Computed values

Within HSE06, the (11-20) surface of Pb₂MgS₂Se in P3m1, #156 (4.1 Å thick film) is found to have a mean nearest-neighbour (NN) spacing of 2.601 Å, a height difference between the highest and lowest nuclei in the film of 2.127 Å and a minimum interatomic distance of 2.468 Å.
Within HSE06, the (001) surface of CsAlTe2 in C2/c (11.9 Å film) is found to have a mean nearest-neighbour (NN) spacing of 2.903 Å, a height difference between the highest and lowest nuclei in the film of 10.78 Å and a minimum interatomic distance of 2.438 Å.
The (100) surface of SrBaSi in Pnma, #62 (8.4 Å thick film) was studied in HSE06, where its mean nearest-neighbour (NN) spacing equals 3.278 Å, its height difference between the highest and lowest nuclei in the film equals 7.552 Å and its minimum interatomic distance equals 3.117 Å.
The (100) surface of Ca2PtO4 in Pbam (14.3 Å film) was studied in HSE06, where its mean nearest-neighbour (NN) spacing equals 2.089 Å, its height difference between the highest and lowest nuclei in the film equals 13.58 Å and its minimum interatomic distance equals 1.971 Å.
The (100) surface of Zn₄Rh₂Mg₃ in C2/m, #12 (4.2 Å thick film) was studied in r²SCAN, where its mean nearest-neighbour (NN) spacing equals 2.548 Å, its height difference between the highest and lowest nuclei in the film equals 3.218 Å and its minimum interatomic distance equals 2.471 Å.
Within PBEsol, the (110) surface of In₅NiCo₄ in P4/mmm, #123 (8.7 Å thick film) is found to have a mean nearest-neighbour (NN) spacing of 2.613 Å, a height difference between the highest and lowest nuclei in the film of 6.983 Å and a minimum interatomic distance of 2.547 Å.
The (0001) surface of Rh₃Ru in P6₃/mmc, #194 (6.5 Å thick film) was studied in r²SCAN, where its mean nearest-neighbour (NN) spacing equals 2.613 Å, its height difference between the highest and lowest nuclei in the film equals 4.262 Å and its minimum interatomic distance equals 2.610 Å.
The (010) surface of Cu₂Ag₂TeO₆ in C2/m, #12 (4.4 Å thick film) was studied in r²SCAN (remark: not the ground state), where its mean nearest-neighbour (NN) spacing equals 2.011 Å, its height difference between the highest and lowest nuclei in the film equals 2.762 Å and its minimum interatomic distance equals 1.899 Å.
An isolated sheet of CuB₂C₈N₈ in C2/m, #12 (1 monolayer) was studied in r²SCAN+D3(BJ), where its mean nearest-neighbour (NN) spacing equals 1.237 Å, its thickness excluding van der Waals radii equals 9.821 Å, its unit-cell parameter a equals 7.161 Å and its unit-cell edge length b equals 13.20 Å.
Within r²SCAN, the (0001) surface of Ni₉Ti₂Zr in R-3m, #166 (6.2 Å thick film) is found to have a mean nearest-neighbour (NN) spacing of 2.526 Å, a height difference between the highest and lowest nuclei in the film of 4.160 Å and a minimum interatomic distance of 2.511 Å.
Within r²SCAN, the (110) surface of MoNb₄Ta₄ in I4/mmm, #139 (13.8 Å thick film) is found to have a mean nearest-neighbour (NN) spacing of 2.768 Å, a height difference between the highest and lowest nuclei in the film of 11.54 Å and a minimum interatomic distance of 2.684 Å.
Within r²SCAN+rVV10, a sheet of CaTlTeI in R3m (2 layers) is found to have a mean nearest-neighbour (NN) spacing of 3.158 Å, a thickness excluding van der Waals radii of 14.09 Å and an average spacing between neighboring layers of 8.625 Å.
Within PBEsol, a (100) thin film of Ni₃Fe₇ (approximately 13 Å thick, {110} in cubic notation, with manganese replacing the outermost iron) is found to have a mean nearest-neighbour (NN) spacing of 2.441 Å, a thickness excluding van der Waals radii of 11.73 Å and a substituent–host nearest-neighbor distance in the film of 2.497 Å.
A (100) film of BaCuSF (about 8 Å thick, with Br for the outermost F) was studied in PBEsol, where its mean nearest-neighbour (NN) spacing equals 2.482 Å, its thickness excluding van der Waals radii equals 8.459 Å and its substituent–host nearest-neighbor distance in the film equals 3.095 Å.
Within r²SCAN, the (11-20) surface of Ti₄C₂SSe in P-6m2, #187 (4.8 Å thick film) is found to have a mean nearest-neighbour (NN) spacing of 2.173 Å, a height difference between the highest and lowest nuclei in the film of 4.312 Å and a minimum interatomic distance of 2.023 Å.
Within r²SCAN, the (100) surface of Pd3Sn in I4/mmm (8.1 Å film) is found to have a mean nearest-neighbour (NN) spacing of 2.739 Å, a height difference between the highest and lowest nuclei in the film of 6.098 Å and a minimum interatomic distance of 2.717 Å.